DFT results

| compound | symmetry | system | method | remark | result |
|---|---|---|---|---|---|
| Hg₂Zn₄S₃Se₃ | P3m1, No. 156 | - | r2SCAN | - | unit-cell edge length a 4.024 Å; c 19.86 Å |
| La₂PdAgSb₄ | P4̄m2, No. 115 | Au dopant on a Pd site, on 1 of 4 sublattice sites | r2SCAN-L | doubtful: it includes the strain energy of another functional's geometry | substitution energy 0.24 eV |
| K₅RbAu₂Br₄ | C2, No. 5 | - | MACE-MPA-0 (machine-learned potential) | - | formation energy per atom -1.34 eV per atom |
| RbCl₂(100) surface | I4/mmm, No. 139 | 6.7 Å thick | TASK | - | ionisation energy 5.36 eV |
| La₆Sn₂NO | Fm3̄m, No. 225 | P dopant on a N site, on 1 of 4 sublattice sites | r2SCAN | - | unit-cell edge length a 10.28 Å; average distance from the impurity site to the 6 nearest atoms 2.726 Å; volume change per atom 3.414 % |
| Ti₆PtIn | Pm3̄, No. 200 | neutral C interstitial defect, 32 atoms/cell | r2SCAN | - | electronic density of states near the Fermi level (within about 0.4 eV) 1.022 states/eV per atom |
| SrAu₆Ga₄ | P6̄m2, No. 187 | In dopant on a Ga site (9-fold site), on 1 of 12 sublattice sites | HSE06 | - | substitution energy 0.14 eV |
| Mn₂AuN(112̄0) surface | R3̄m, No. 166 | 4.3 Å thick | HISS | - | magnetic moment per atom 2.13 Bohr magnetons per atom |
| MgZn2WN4 | I-42m | (100) surface, 11.7 Å film | r2SCAN | - | surface energy γ 2.35 J/m2 |
| Ba₃Sr₃SnGeO₂ | R3̄m, No. 166 | - | OFR2 | doubtful: the cell and its end members may not have kept one structure | enthalpy of mixing ΔH_mix from the R3̄m end members Ba₃Sr₃Sn₂O₂ and Ba₃Sr₃Ge₂O₂ 3.357 meV/atom |
| Cs₄CdNi₃F₁₂ | R3̄m, No. 166 | neutral Cs vacancy (site 2 of 2), 40 atoms/cell | r2SCAN+rVV10 | - | total spin magnetic moment of the cell 13 μB; max. atomic spin moment m_s 1.977 μB |
| ZrPd3 | I4/mmm | (100) surface, 7.9 Å film | HSE06 | - | electronic density of states near the Fermi level (within about 0.2 eV) 0.233 states/eV per atom |